Simulation summary

| Formula | Symmetry | Case | Method | Remark | Result |
|---|---|---|---|---|---|
| tetragonal DyCuAs2(102) surface | P4/nmm | CuAs-terminated, with Dy beneath | DFT-r2SCAN | - | electron work function 3.97 eV |
| tetragonal Ba9In4N(110) surface | I4/m | Ba-terminated, with In beneath | DFT-r2SCAN | - | isotropic part of the surface stress tensor (positive for tension) 0.3 N/m |
| δ-FeAl3Si2 | Pbcn | dilute Ga dopant | DFT-r2SCAN | it replaces Si; with a chemical potential of 0.0 eV for the replaced atom | solution energy E_sol (elemental solute reference) 0.16 eV |
| trigonal Ba5Cr5O14(10-10) surface | P-3m1 | terminated by O (out of Ba2CrO2), with Ba2CrO (out of Ba2CrO2) and O beneath | DFT-r2SCAN | - | shift of the outer O atoms toward the vacuum, relative to the slab midplane -0.36 Å |
| rhombohedral Sr6YAl(BO3)6 | R-3 | Si_B center, in the growth regime where the defect forms most readily | r2SCAN with HSE06 band edges | - | E_f(q = +1, E_F = E_VBM) -2.61 eV; E_f(q = 0, E_F = E_VBM) 2.57 eV; E_f(q = -1, E_F = E_VBM) 6.92 eV |
| β-AgVO3(100) surface | Cm | terminated by half a layer of Ag, with O beneath, from the bulk band edges | DFT-HSE06 | - | CBM depth below vacuum 4.57 eV |
| monoclinic PdGeO4 | C2/m | O_i center | DFT-HSE06 | - | (+1/0) defect level above the top of the valence band 0.99 eV; (+1/0) defect level below the bottom of the conduction band 2.12 eV |
| orthorhombic Mg3TaRh4(001) surface | Pmmm | Mg-terminated, with Rh beneath | DFT-r2SCAN | - | electron work function 4.04 eV |
| inverse spinel Mg2SnO4 | Imma | Al_Mg center, 4c site (0.25, 0.25, 0.25), most favorable growth conditions for this defect | r2SCAN with HSE06 band edges | - | formation energy with the Fermi level at midgap -0.64 eV |
| HfZrO4 | Pc | Al on Hf's site next to interstitial H, an ordered alloy | DFT-HSE06 | - | (+1/0) defect level above the top of the valence band 0.51 eV; (+1/0) defect level below the bottom of the conduction band 5.07 eV; (0/-2) defect level above the top of the valence band 4.40 eV; (0/-2) defect level below the bottom of the conduction band 1.18 eV |
| hexagonal CaGa2As2 | P63/mmc | V_Ca center, in the growth regime where the defect forms most readily | r2SCAN with HSE06 band edges | further charges may be stable | formation energy with the Fermi level at midgap -0.28 eV |
| monoclinic MgCd2Te3 | Cc | V_Cd center, Wyckoff 4a (0.0, 0.25, 0.5), at the chemical potential limit that most favors the defect | r2SCAN+rVV10 with HSE06 band edges | further charges may be stable | formation energy with the Fermi level at midgap 1.35 eV |
| Ga0.073B0.927As | F-43m | random-alloy phase | DFT-r2SCAN | - | enthalpy of formation -0.08 eV atom⁻¹ |
| monoclinic SrGa2O4 | P21/c | Tb_Sr center, Wyckoff position 4e at (0.46, 0.74, 0.15) | r2SCAN with HSE06 band edges | 4f levels left out | (+1/0) defect level above the top of the valence band 4.88 eV; (+1/0) defect level below the bottom of the conduction band 0.05 eV |
| monoclinic Ag4P2S7(001) surface | C2/c | Ag-terminated, with S beneath, from the bulk band edges | DFT-HSE06 | - | CBM depth below vacuum 3.52 eV |
| BaAlNbO5 | C2/c | La on Ba's site | DFT-HSE06 | further charges may be stable | (+1/0) defect level above the top of the valence band 4.01 eV; (+1/0) defect level below the bottom of the conduction band 0.47 eV |
| monoclinic BaPd(SO4)2 | C2/m | Cl_O center, 4i, frac. coords. 0.36 0 0.03, growth conditions minimizing the defect's E_form | r2SCAN with HSE06 band edges | - | formation energy with the Fermi level at midgap 2.20 eV |
| tetragonal CuAlBr4 | P-42c | Mg_Al center | r2SCAN+rVV10 with HSE06 band edges | further charges may be stable | E_ZPL (electron capture, initial charge 0) 2.89 eV; relaxation energy for electron capture in charge state 0 0.24 eV; avg. phonon energy (e⁻ capture at q = 0) 34 meV; Huang–Rhys factor S (lower bound, electron capture, q = 0) 6.9; configuration-coordinate crossing-point barrier for electron capture by the 0 charge state 7.42 eV; PL band maximum ħω_max for radiative capture of a CBM electron in charge state 0 2.65 eV |
| tetragonal Y3C4(100) surface | P4/mnc | terminated by Y (out of Y3C3), with Y2C (out of Y3C3), YC2 (out of Y3C3), 2 C, Y2C3 (out of Y3C3) and Y3C4 beneath | DFT-r2SCAN | - | electron work function 2.95 eV |
| hexagonal MnInO3(11-20) surface | P63cm | Mn3O5-terminated, with O beneath | r2SCAN+U | - | E_SS − E_V (filled surface states) 0.22 eV; isotropic part of the surface stress tensor (positive for tension) 1.1 N/m |
| tetragonal Bi3O2Se3(100) surface | I4/mmm | Bi3O2Se3-terminated, with Bi3O2Se3 beneath | r2SCAN+rVV10 | - | electron work function 4.45 eV |
| monoclinic Mg2Mn(PO4)2(13-1) surface | P21/c | O-terminated, with O, O and O beneath, from the bulk band edges | DFT-HSE06 | - | CBM depth below vacuum 2.02 eV |
| Cu6TaNbSe8 | F-43m | Ta vacancy | DFT-HSE06 | further charges may be stable | (0/-1) defect level above the top of the valence band 0.85 eV; (0/-1) defect level below the bottom of the conduction band 1.45 eV; (-1/-2) defect level above the top of the valence band 1.61 eV; (-1/-2) defect level below the bottom of the conduction band 0.68 eV |
| Ag2GaBO4 | I-4 | Be on B's site | r2SCAN with HSE06 band edges | further charges may be stable | number of unpaired electrons in the 0 charge state 1; number of unpaired electrons in the -1 charge state 0.00 |
| monoclinic LaCuTeS(11-1) surface | P21/c | Te-terminated, with Cu beneath, from the bulk band edges | DFT-HSE06 | - | CBM depth below vacuum 4.03 eV |
| monoclinic CaP7(10-2) surface | P21/c | CaP-terminated, with 2 P beneath | DFT-r2SCAN | - | isotropic part of the surface stress tensor (positive for tension) 0.2 N/m |
| YZnSn2 | P4/nmm | neutral Sn vacancy, site 2c at 0.25 0.25 0.82, Sn-rich | DFT-r2SCAN | - | energy of formation with atoms fixed at their unrelaxed positions 1.67 eV |
| orthorhombic CuC2N3 | Cmcm | V_N center, 4c site (0, 0.28, 0.25) | DD-RSH-CAM | - | (+1/0) defect level above the top of the valence band 2.70 eV; (+1/0) defect level below the bottom of the conduction band 2.09 eV; (0/-1) defect level above the top of the valence band 3.41 eV; (0/-1) defect level below the bottom of the conduction band 1.38 eV |
| monoclinic Ba2Bi2O5 | P21/c | neutral V_O center, 4e (0.31, 0.73, 0.96), O-rich environment | DFT-r2SCAN | - | E_f 3.45 eV |
| ZnSnF6 | R-3 | Zn on Sn's site | r2SCAN with HSE06 band edges | further charges may be stable | number of unpaired electrons in the 0 charge state 2; number of unpaired electrons in the -1 charge state 1; number of unpaired electrons in the -2 charge state 0.00 |
| Li8SiO6 | P63cm | (10-10) surface, ending in Li over LiO, from the bulk band edges | DFT-HSE06 | - | E_vac − E_VBM 5.66 eV |
| rhombohedral CdGaPS | R3m | Eu_Cd center | r2SCAN with HSE06 band edges | - | (+1/0) defect level above the top of the valence band 0.55 eV; (+1/0) defect level below the bottom of the conduction band 1.58 eV |